Relaxed structures from a DFT study of interstitial O near the interface of monoclinic HfO2(001) on amorphous SiO2

They can include metastable forms and reference structures, such as a clean host or a free molecule. Learned potentials proposed many of the starting structures, and made any amorphous part.

A periodic cell (Hf50O179Si39, charge +1, net moment 1 μB), relaxed in HSE06:
268
Lattice="11.4649 0 0 0.1224 11.5557 0 0 0 26.6217" pbc="T T T"
O 10.473 1.773 0.138
O 0.407 4.045 0.119
O 2.855 8.62 0.113
O 7.903 8.805 0.103
O 3.415 11.304 0.088
O 1.134 6.721 0.211
O 6.18 4.114 0.324
O 2.765 2.266 0.536
O 9.577 5.319 0.515
O 0.57 9.289 0.525
O 7.439 0.199 0.665
Hf 5.667 11.371 0.68
O 5.422 6.973 0.795
Hf 3.511 6.767 0.979
Hf 9.974 8.998 0.969
Hf 0.763 2.212 1.24
Hf 7.761 4.465 1.276
Hf 9.105 0.759 1.426
Hf 4.716 3.177 1.372
Hf 0.098 5.58 1.595
Hf 2.385 10.083 1.558
Hf 6.8 7.967 1.675
O 1.169 0.288 1.792
O 8.301 2.657 1.838
O 3.593 4.873 1.76
O 5.822 9.694 1.895
O 10.605 7.341 2.017
O 5.46 1.442 2.377
O 10.117 10.67 2.422
O 7.73 6.153 2.489
O 0.898 3.762 2.567
O 3.269 8.343 2.589
O 8.592 8.656 2.722
O 10.813 1.73 2.76
O 6.289 4.007 2.84
O 1.67 6.261 2.819
O 3.845 10.951 2.786
O 3.536 2.837 3.237
O 10.301 5.099 3.234
O 8.14 0.544 3.317
O 1.242 9.721 3.299
O 5.883 7.57 3.514
Hf 7.131 2.274 3.689
Hf 2.61 4.595 3.689
Hf 9.473 6.959 3.71
Hf 4.825 9.329 3.749
Hf 0.325 11.535 3.662
Hf 3.964 1.038 4.026
Hf 1.759 7.913 4.143
Hf 8.655 10.279 4.104
Hf 10.848 3.336 4.161
Hf 6.306 5.673 4.175
O 1.929 0.775 4.42
O 8.845 3.032 4.517
O 4.309 5.385 4.478
O 6.642 10.029 4.461
O 11.215 7.547 4.577
O 5.853 1.294 5.05
O 1.297 3.616 5.118
O 8.207 5.916 5.133
O 10.54 10.529 5.069
O 3.635 8.229 5.177
O 11.145 1.449 5.346
O 6.593 3.759 5.392
O 2.053 6.054 5.42
O 8.937 8.368 5.37
O 4.362 10.695 5.364
O 3.592 2.02 5.917
O 8.278 11.268 5.948
O 10.492 4.372 5.971
O 1.365 8.937 5.966
O 5.951 6.562 6.069
Hf 1.592 1.721 6.277
Hf 8.473 4.048 6.34
Hf 10.842 8.612 6.337
Hf 6.276 10.949 6.292
Hf 3.927 6.342 6.361
Hf 9.899 0.408 6.711
Hf 5.32 2.729 6.71
Hf 0.765 5.046 6.783
Hf 7.695 7.334 6.786
Hf 3.112 9.639 6.757
O 8.967 2.228 7.132
O 4.348 4.506 7.133
O 6.688 9.097 7.095
O 2.125 11.417 7.053
O 11.316 6.841 7.244
O 6.213 1.035 7.67
O 1.651 3.343 7.723
O 10.887 10.268 7.67
O 8.569 5.646 7.786
O 3.997 7.934 7.781
O 4.784 10.508 7.947
O 0.106 1.284 7.952
O 7.015 3.618 7.993
O 2.447 5.902 8.041
O 9.355 8.192 8.012
O 8.849 0.094 8.528
O 4.296 2.417 8.553
O 11.169 4.702 8.649
O 2.047 9.297 8.601
O 6.672 7.034 8.7
Hf 7.918 1.871 8.895
Hf 3.33 4.175 8.949
Hf 5.676 8.798 8.934
Hf 1.092 11.113 8.875
Hf 10.243 6.513 9.054
Hf 4.717 0.585 9.29
Hf 9.392 9.831 9.338
Hf 0.167 2.872 9.369
Hf 7.101 5.196 9.429
Hf 2.489 7.492 9.423
O 2.719 0.253 9.665
O 7.4 9.585 9.683
O 9.646 2.443 9.874
O 5.076 4.902 9.854
O 0.519 7.127 9.943
O 11.282 10.11 10.237
O 6.601 0.849 10.264
O 2.057 3.118 10.304
O 8.968 5.404 10.42
O 4.396 7.734 10.42
O 0.479 0.974 10.54
O 7.345 3.298 10.528
O 5.17 10.219 10.522
O 2.789 5.578 10.64
O 9.65 7.962 10.68
O 4.338 1.585 11.101
O 8.996 10.968 11.123
O 2.115 8.791 11.182
O 11.296 3.791 11.291
Hf 2.341 1.167 11.528
O 6.703 6.089 11.501
Hf 9.239 3.634 11.587
Hf 4.711 5.924 11.619
Hf 7.102 10.488 11.574
Hf 11.488 8.372 11.684
Hf 6.147 2.216 11.794
Hf 10.632 0.039 11.851
Hf 1.631 4.475 11.986
Hf 3.992 9.46 11.963
Hf 8.399 7.03 12.298
O 7.471 8.74 12.294
O 3.024 11.065 12.307
O 4.984 3.855 12.497
O 1.584 7.358 12.615
O 9.651 1.677 12.82
O 10.978 9.917 12.759
O 7.226 0.704 12.884
O 2.566 2.849 12.89
O 7.632 3.105 13.034
O 0.741 0.68 13.14
O 9.445 4.941 13.064
O 10.479 7.146 13.088
O 4.161 7.72 13.072
O 5.502 10.529 13.088
O 3.221 5.481 13.2
O 0.61 5.106 13.52
O 4.803 1.591 13.65
Si 4.029 3.073 13.579
Si 2.807 6.988 13.636
Si 8.258 1.743 13.663
Si 10.629 5.686 13.883
Si 5.1 0.047 14.274
O 8.137 6.911 14.268
O 1.641 9.874 14.296
Si 0.894 11.341 14.485
O 3.945 3.623 15.046
O 2.384 7.461 15.12
O 4.004 10.995 15.094
O 10.876 11.103 15.129
O 8.218 1.737 15.28
O 6.208 0.262 15.405
O 9.064 9.141 15.369
O 10.507 5.424 15.474
Si 8.297 7.722 15.633
Si 1.653 8.851 15.565
O 1.638 0.494 15.676
O 0.108 8.68 15.96
Si 10.389 9.804 15.985
O 6.819 8.036 16.175
Si 6.92 1.426 16.259
Si 2.968 11.162 16.311
O 6.003 2.763 16.427
Si 4.631 3.637 16.505
O 2.464 9.664 16.717
O 4.841 5.192 16.849
O 9.087 6.953 16.85
Si 10.308 5.904 17.014
O 3.531 3.013 17.491
O 0.225 6.579 17.517
O 10.126 10.258 17.492
O 3.498 0.376 17.551
O 4.696 7.772 17.585
Si 6.208 8.378 17.611
O 7.231 0.837 17.723
O 6.374 9.953 17.852
Si 4.285 6.243 17.96
O 10.03 4.758 18.169
O 2.707 6.089 18.157
Si 3.103 1.731 18.359
O 1.528 1.701 18.652
Si 7.045 11.132 18.731
Si 1.245 6.395 18.753
O 7.001 7.618 18.81
Si 10.048 10.591 19.06
O 10.765 0.376 19.345
O 5.083 5.857 19.308
O 8.468 10.747 19.412
Si 10.735 4.402 19.627
O 1.305 7.736 19.623
O 3.983 1.79 19.69
O 0.693 5.177 19.659
Si 0.388 1.474 19.785
O 11.019 2.842 19.878
Si 6.405 6.573 19.873
O 10.738 9.408 19.925
O 5.932 11.43 19.858
O 7.482 5.462 20.252
O 1.808 10.139 20.448
Si 0.717 8.934 20.497
Si 4.804 0.825 20.683
O 9.847 4.848 20.909
O 1.153 1.017 21.159
O 6.01 7.43 21.243
O 3.65 0.034 21.537
O 5.81 1.753 21.523
Si 8.372 5.011 21.521
Si 2.171 11.261 21.569
O 4.694 7.024 21.656
O 5.267 4.291 21.87
O 0.55 8.486 22.048
O 7.751 3.608 22.109
Si 6.232 3.066 22.333
Si 4.865 5.683 22.591
O 8.315 6.184 22.654
O 1.681 10.635 23.008
O 3.414 5.527 23.194
Si 0.738 9.339 23.405
O 5.957 5.895 23.753
O 5.995 2.589 23.877
Si 7.374 6.621 23.915
O 10.755 9.781 23.95
O 7.101 8.175 24.221
O 10.111 0.659 24.34
O 11.088 2.97 24.465
O 1.683 4.474 24.538
O 8.255 10.401 24.508
O 3.527 1.432 24.603
O 1.334 8.426 24.601
Si 3.161 5.05 24.707
O 10.705 5.509 24.775
Si 9.786 10.727 24.804
Si 4.812 2.411 24.936
Si 0.237 4.307 25.126
Si 11.046 1.578 25.228
O 4.14 3.849 25.192
O 8.116 6.03 25.237
Si 7.249 9.392 25.286
O 1.107 1.095 25.672
O 3.39 6.215 25.732
O 5.92 10.174 25.72
Si 9.636 6.218 25.755
Si 2.741 1.084 25.982
O 10.107 7.718 26.007
Si 1.361 8.201 26.194
O 5.241 1.768 26.377
O 9.95 10.727 26.424

A periodic cell (Hf50O179Si39, charge -1, net moment 1 μB), relaxed in HSE06:
268
Lattice="11.4649 0 0 0.1224 11.5557 0 0 0 26.6217" pbc="T T T"
O 2.96 8.546 0.02
O 10.565 1.815 0.064
O 8.014 8.876 0.125
O 1.289 6.683 0.178
O 3.468 11.236 0.186
O 6.156 3.977 0.295
O 0.658 9.25 0.498
O 7.513 0.274 0.638
O 2.827 2.405 0.612
O 9.607 5.245 0.56
O 5.528 6.983 0.655
Hf 5.748 11.379 0.742
Hf 3.623 6.654 0.778
Hf 10.05 8.98 0.977
Hf 0.854 2.155 1.175
Hf 7.736 4.42 1.25
Hf 9.201 0.774 1.403
Hf 4.737 3.091 1.411
Hf 2.464 10.036 1.536
Hf 0.165 5.538 1.558
Hf 6.859 7.941 1.657
O 1.247 0.264 1.821
O 8.366 2.658 1.839
O 3.682 4.894 1.803
O 5.887 9.657 1.917
O 10.677 7.316 2.002
O 10.165 10.644 2.403
O 5.556 1.411 2.47
O 0.938 3.742 2.505
O 7.762 6.126 2.456
O 3.311 8.301 2.545
O 10.862 1.698 2.734
O 8.653 8.621 2.717
O 6.354 3.984 2.846
O 1.655 6.218 2.843
O 3.894 10.915 2.827
O 10.36 5.078 3.221
O 8.202 0.523 3.299
O 3.576 2.804 3.269
O 1.275 9.689 3.271
O 5.907 7.52 3.46
Hf 7.182 2.243 3.706
Hf 2.654 4.587 3.676
Hf 9.53 6.921 3.697
Hf 4.862 9.29 3.743
Hf 0.383 11.513 3.652
Hf 4.012 1.005 4.067
Hf 10.898 3.315 4.128
Hf 1.798 7.888 4.104
Hf 8.697 10.261 4.096
Hf 6.342 5.649 4.171
O 1.973 0.741 4.443
O 8.9 3.004 4.523
O 4.351 5.343 4.506
O 6.684 9.986 4.474
O 11.248 7.527 4.57
O 5.902 1.278 5.089
O 1.332 3.597 5.092
O 8.242 5.897 5.113
O 10.57 10.514 5.054
O 3.664 8.207 5.158
O 11.181 1.431 5.342
O 6.638 3.74 5.402
O 2.094 6.039 5.42
O 8.978 8.348 5.378
O 4.412 10.675 5.372
O 3.627 2.004 5.937
O 10.532 4.358 5.949
O 1.391 8.937 5.916
O 8.31 11.265 5.932
O 5.984 6.577 6.048
Hf 1.618 1.71 6.285
Hf 8.522 4.026 6.337
Hf 10.882 8.596 6.333
Hf 6.311 10.932 6.302
Hf 3.954 6.328 6.371
Hf 9.93 0.39 6.707
Hf 5.35 2.723 6.733
Hf 3.125 9.623 6.74
Hf 0.796 5.039 6.775
Hf 7.725 7.322 6.784
O 8.998 2.209 7.147
O 6.744 9.098 7.121
O 2.157 11.415 7.058
O 4.395 4.509 7.158
O 11.336 6.829 7.24
O 6.234 1.021 7.688
O 1.672 3.336 7.716
O 10.901 10.255 7.652
O 8.591 5.635 7.766
O 4.021 7.938 7.771
O 4.808 10.495 7.948
O 0.128 1.267 7.958
O 7.05 3.599 8.003
O 2.47 5.897 8.045
O 9.377 8.17 8.044
O 8.847 0.056 8.525
O 2.022 9.275 8.51
O 4.308 2.413 8.561
O 11.171 4.683 8.619
O 6.685 7.012 8.685
Hf 7.933 1.845 8.906
Hf 5.688 8.785 8.943
Hf 1.107 11.087 8.878
Hf 3.341 4.189 8.973
Hf 10.251 6.488 9.063
Hf 4.722 0.573 9.295
Hf 0.175 2.874 9.373
Hf 7.118 5.184 9.426
Hf 9.391 9.81 9.362
Hf 2.502 7.534 9.452
O 2.723 0.237 9.68
O 7.406 9.52 9.746
O 9.656 2.41 9.888
O 5.11 4.886 9.867
O 0.537 7.09 9.931
O 11.264 10.112 10.216
O 6.603 0.826 10.274
O 2.031 3.165 10.31
O 8.975 5.35 10.383
O 4.434 7.722 10.398
O 7.351 3.273 10.536
O 5.155 10.213 10.525
O 0.479 0.973 10.554
O 2.84 5.587 10.636
O 9.7 7.894 10.748
O 4.332 1.599 11.085
O 2.12 8.831 11.107
O 8.979 10.945 11.147
O 11.264 3.858 11.259
Hf 2.331 1.203 11.529
O 6.729 6.115 11.527
Hf 9.226 3.615 11.584
Hf 4.721 5.922 11.619
Hf 7.072 10.456 11.614
Hf 0.116 8.254 11.711
Hf 6.141 2.192 11.799
Hf 10.76 11.533 11.839
Hf 3.854 9.469 11.902
Hf 1.559 4.591 12.031
Hf 8.41 7.03 12.403
O 7.527 8.758 12.395
O 3.021 11.136 12.365
O 5.014 3.857 12.47
O 1.458 6.878 12.572
O 11.025 9.841 12.725
O 9.637 1.644 12.826
O 2.549 2.893 12.847
O 7.21 0.674 12.902
O 7.62 3.075 13.046
O 4.002 7.731 13.017
O 9.35 4.952 13.071
O 5.465 10.523 13.096
O 0.694 0.663 13.158
O 10.482 7.078 13.207
O 3.289 5.41 13.256
Si 4.007 3.118 13.53
O 4.788 1.617 13.621
Si 2.712 6.896 13.588
Si 8.246 1.713 13.67
O 0.475 4.785 13.657
Si 10.582 5.577 13.936
Si 5.048 0.066 14.247
O 1.592 9.834 14.288
O 8.045 6.926 14.385
Si 0.83 11.299 14.476
O 3.913 3.602 15.018
O 2.282 7.418 15.065
O 3.934 11.071 15.084
O 10.797 11.059 15.095
O 8.173 1.717 15.295
O 6.138 0.271 15.409
O 10.359 5.338 15.528
O 9.02 9.119 15.465
Si 1.62 8.818 15.56
O 1.524 0.423 15.718
Si 8.253 7.709 15.759
O 11.554 8.707 16.047
Si 10.349 9.807 16.03
Si 6.859 1.428 16.262
Si 2.909 11.144 16.309
O 5.95 2.773 16.434
O 6.834 8.03 16.437
Si 4.567 3.627 16.476
O 2.488 9.611 16.685
O 4.77 5.189 16.809
O 9.08 6.945 16.961
Si 10.266 5.852 17.053
O 3.421 3.006 17.415
O 0.234 6.479 17.47
O 10.087 10.329 17.52
O 3.377 0.362 17.578
O 4.631 7.771 17.643
O 7.142 0.872 17.747
Si 6.106 8.453 17.794
O 6.213 10.044 17.944
Si 4.275 6.219 17.959
O 9.996 4.748 18.249
O 2.702 6.085 18.209
Si 3.01 1.752 18.333
O 1.434 1.748 18.673
Si 1.221 6.376 18.738
Si 6.915 11.225 18.815
Si 9.947 10.646 19.086
O 6.733 7.844 19.167
O 5.118 5.77 19.257
O 10.662 0.431 19.397
O 8.368 10.794 19.432
O 3.923 1.88 19.619
O 1.181 7.75 19.562
Si 10.723 4.444 19.7
O 0.705 5.169 19.675
Si 0.311 1.511 19.818
O 10.961 2.884 20.002
O 10.633 9.45 19.951
O 5.834 11.551 19.964
Si 6.237 6.603 20.066
O 7.508 5.684 20.384
O 1.715 10.132 20.403
Si 0.615 8.931 20.471
Si 4.807 1.149 20.749
O 9.894 5.022 20.966
O 6.144 2.093 21.067
O 1.092 1.009 21.17
O 3.726 11.481 21.416
O 5.512 7.059 21.451
Si 2.076 11.235 21.537
Si 8.44 5.216 21.616
O 5.336 4.462 21.861
O 0.502 8.456 22.019
O 3.915 1.839 22.107
Si 6.349 3.224 22.186
O 7.858 3.812 22.215
Si 5.056 5.92 22.51
O 8.379 6.354 22.78
O 3.532 6.053 22.984
O 1.642 10.59 22.971
Si 0.72 9.286 23.392
O 5.861 2.554 23.604
Si 4.253 2.294 23.675
O 5.985 6.017 23.824
Si 7.404 6.722 24.039
O 10.75 9.714 23.971
O 3.56 3.668 24.089
O 1.451 5.13 24.216
O 10.395 0.639 24.331
Si 3.047 5.188 24.279
O 7.199 8.292 24.262
O 11.455 2.939 24.356
O 3.546 1.159 24.542
O 1.365 8.378 24.564
O 8.345 10.539 24.555
O 10.457 5.318 24.735
Si 9.905 10.78 24.827
Si 0.28 4.39 25.005
Si 11.326 1.591 25.218
Si 7.353 9.505 25.331
O 8.044 6.101 25.399
O 3.581 5.791 25.645
O 5.993 10.217 25.747
O 1.324 1.186 25.825
Si 9.612 6.151 25.815
O 10.189 7.619 26.038
Si 3.23 1.173 26.151
Si 1.438 8.171 26.166
O 10.063 10.742 26.442
O 4.885 1.569 26.564
O 0.555 4.118 26.602

A periodic cell (Hf50O178Si39), relaxed in r2SCAN:
267
Lattice="11.4649 0 0 0.1224 11.5557 0 0 0 26.6217" pbc="T T T"
O 10.595 1.762 0.041
O 1.317 6.639 0.146
O 7.996 8.809 0.09
O 3.477 11.244 0.126
O 6.201 3.992 0.287
O 9.61 5.213 0.514
O 0.662 9.221 0.478
O 2.851 2.423 0.563
O 5.531 6.986 0.59
O 7.508 0.224 0.658
Hf 3.633 6.635 0.754
Hf 5.725 11.371 0.818
Hf 10.05 8.95 0.98
Hf 0.881 2.124 1.148
Hf 7.778 4.38 1.277
Hf 9.212 0.731 1.396
Hf 4.766 3.09 1.409
Hf 0.189 5.501 1.547
Hf 2.483 10.019 1.483
Hf 6.864 7.89 1.655
O 1.27 0.239 1.788
O 8.393 2.611 1.837
O 3.714 4.895 1.798
O 5.931 9.617 1.927
O 10.69 7.278 1.976
O 10.188 10.604 2.389
O 5.58 1.394 2.471
O 0.959 3.71 2.479
O 7.778 6.095 2.45
O 3.331 8.271 2.489
O 10.88 1.666 2.72
O 8.662 8.589 2.706
O 6.367 3.948 2.849
O 1.662 6.192 2.831
O 3.945 10.908 2.759
O 3.582 2.781 3.245
O 10.362 5.04 3.193
O 1.311 9.671 3.242
O 8.219 0.488 3.302
O 5.892 7.473 3.444
Hf 0.4 11.488 3.644
Hf 7.2 2.21 3.724
Hf 2.664 4.565 3.68
Hf 9.545 6.891 3.695
Hf 4.875 9.265 3.731
Hf 4.024 0.987 4.059
Hf 10.913 3.283 4.117
Hf 1.811 7.872 4.086
Hf 8.708 10.227 4.099
Hf 6.35 5.618 4.178
O 1.99 0.709 4.429
O 8.916 2.979 4.518
O 4.36 5.298 4.514
O 6.69 9.944 4.476
O 11.261 7.507 4.553
O 10.587 10.491 5.043
O 5.913 1.249 5.087
O 1.347 3.573 5.076
O 8.255 5.872 5.102
O 3.673 8.183 5.134
O 11.192 1.411 5.339
O 6.648 3.716 5.408
O 2.099 6.022 5.418
O 8.987 8.327 5.377
O 4.408 10.658 5.351
O 3.634 1.994 5.926
O 10.543 4.343 5.938
O 1.398 8.925 5.899
O 8.316 11.238 5.934
O 5.989 6.561 6.045
Hf 1.624 1.689 6.289
Hf 8.532 4.007 6.344
Hf 10.891 8.577 6.336
Hf 6.311 10.909 6.307
Hf 3.956 6.308 6.38
Hf 9.936 0.368 6.707
Hf 5.353 2.705 6.74
Hf 3.128 9.604 6.734
Hf 0.802 5.02 6.774
Hf 7.73 7.305 6.785
O 9.004 2.19 7.147
O 6.75 9.082 7.126
O 2.167 11.401 7.06
O 4.409 4.497 7.171
O 11.345 6.815 7.239
O 6.239 1.002 7.689
O 1.679 3.316 7.71
O 10.91 10.235 7.65
O 8.596 5.619 7.755
O 4.026 7.923 7.763
O 4.804 10.484 7.948
O 0.128 1.25 7.964
O 7.049 3.584 8.011
O 2.47 5.883 8.058
O 9.376 8.156 8.054
O 8.848 0.039 8.531
O 2.016 9.255 8.506
O 4.301 2.397 8.567
O 11.17 4.667 8.619
O 6.68 6.997 8.69
Hf 7.933 1.829 8.916
Hf 1.108 11.071 8.891
Hf 3.341 4.179 8.991
Hf 5.686 8.774 8.954
Hf 10.25 6.476 9.074
Hf 4.721 0.561 9.305
Hf 0.178 2.86 9.375
Hf 7.112 5.17 9.426
Hf 9.389 9.796 9.373
Hf 2.499 7.526 9.464
O 2.722 0.216 9.696
O 7.402 9.511 9.757
O 9.655 2.396 9.89
O 5.103 4.864 9.894
O 0.533 7.075 9.947
O 11.264 10.093 10.23
O 6.601 0.818 10.287
O 2.031 3.152 10.315
O 8.972 5.327 10.362
O 4.433 7.709 10.404
O 7.34 3.264 10.547
O 5.147 10.211 10.535
O 0.473 0.961 10.565
O 2.831 5.582 10.667
O 9.684 7.884 10.769
O 4.327 1.597 11.104
O 2.115 8.833 11.115
O 8.978 10.943 11.164
O 11.261 3.853 11.27
Hf 2.322 1.199 11.547
O 6.723 6.112 11.539
Hf 9.216 3.611 11.582
Hf 4.713 5.916 11.648
Hf 7.062 10.467 11.625
Hf 0.102 8.254 11.731
Hf 6.131 2.198 11.817
Hf 3.848 9.468 11.914
Hf 10.758 11.532 11.859
Hf 1.549 4.587 12.051
Hf 8.381 7.038 12.424
O 7.509 8.771 12.413
O 3.017 11.136 12.396
O 5.005 3.863 12.527
O 1.443 6.9 12.614
O 9.64 1.649 12.84
O 11.032 9.844 12.754
O 7.207 0.68 12.923
O 2.538 2.894 12.863
O 9.325 4.975 13.043
O 3.999 7.736 13.037
O 7.615 3.087 13.061
O 5.459 10.53 13.119
O 0.702 0.688 13.177
O 10.452 7.098 13.247
O 3.273 5.417 13.306
Si 3.985 3.116 13.577
Si 2.704 6.913 13.625
O 4.782 1.622 13.661
Si 8.247 1.726 13.682
O 0.452 4.792 13.675
Si 10.551 5.579 13.93
Si 5.056 0.07 14.277
O 1.601 9.874 14.34
O 7.949 6.936 14.408
Si 0.858 11.351 14.513
O 3.814 3.553 15.087
O 2.294 7.455 15.11
O 3.961 11.075 15.15
O 10.828 11.116 15.146
O 8.177 1.747 15.314
O 9.111 9.104 15.3
O 6.158 0.276 15.439
O 10.252 5.304 15.505
Si 1.639 8.86 15.613
O 1.565 0.486 15.747
Si 8.258 7.784 15.725
Si 10.348 9.828 16.012
O 0.116 8.762 16.141
Si 6.852 1.469 16.264
O 5.933 2.811 16.42
Si 2.93 11.191 16.365
Si 4.541 3.649 16.51
O 6.921 8.332 16.452
O 2.504 9.658 16.748
O 4.763 5.226 16.799
O 9.072 7.005 16.942
Si 10.221 5.862 17.011
O 0.252 6.395 17.361
O 9.879 10.289 17.483
O 3.378 0.433 17.644
O 3.472 3.075 17.575
O 4.688 7.83 17.597
O 7.108 0.955 17.779
Si 6.107 8.608 17.793
Si 4.307 6.288 17.933
O 6.016 10.187 18.111
O 9.933 4.782 18.236
O 2.738 6.193 18.23
Si 2.935 1.803 18.403
O 1.334 1.786 18.633
Si 1.2 6.311 18.661
Si 6.847 11.361 18.878
O 6.793 7.962 19.133
Si 9.822 10.606 19.055
O 5.18 5.867 19.242
O 10.598 0.365 19.325
O 0.766 5.003 19.517
O 8.268 10.845 19.475
Si 10.728 4.41 19.629
O 0.953 7.612 19.56
Si 0.211 1.473 19.771
O 3.689 1.869 19.818
O 10.413 9.353 19.911
O 10.827 2.84 19.976
Si 6.314 6.716 20.011
O 5.788 0.329 20.111
O 1.455 10.026 20.321
O 7.585 5.811 20.39
Si 0.388 8.815 20.441
Si 4.434 0.871 20.836
O 10.008 5.117 20.923
O 0.987 0.938 21.113
O 3.509 11.272 21.292
O 5.564 7.183 21.415
Si 1.905 11.1 21.447
Si 8.6 5.445 21.588
O 5.381 4.528 21.812
O 0.312 8.346 21.997
O 4.752 1.731 22.157
O 7.993 4.131 22.401
Si 5.011 6.027 22.367
O 8.521 6.653 22.695
Si 6.491 4.103 22.943
O 1.493 10.486 22.903
O 3.598 6.207 23.042
Si 0.594 9.185 23.361
Si 4.481 2.353 23.619
O 6.23 5.765 23.605
O 3.62 3.711 23.744
O 6.037 2.93 23.912
Si 7.529 6.813 23.977
O 10.641 9.623 23.971
O 1.496 5.075 24.171
Si 3.086 5.158 24.235
O 10.392 0.576 24.318
O 11.445 2.901 24.323
O 6.986 8.268 24.274
O 3.667 1.288 24.495
O 1.297 8.301 24.523
O 8.285 10.488 24.55
O 10.508 5.31 24.687
Si 9.854 10.736 24.823
Si 0.309 4.348 24.971
Si 11.343 1.541 25.184
O 8.11 6.097 25.284
Si 7.277 9.496 25.361
O 3.654 5.656 25.626
O 1.368 1.17 25.756
Si 9.666 6.129 25.785
O 5.936 10.218 25.79
O 10.215 7.604 26.012
Si 3.281 1.194 26.1
Si 1.426 8.136 26.133
O 10.03 10.704 26.435
O 4.929 1.569 26.575
O 0.573 4.09 26.569
O 2.962 8.519 26.568
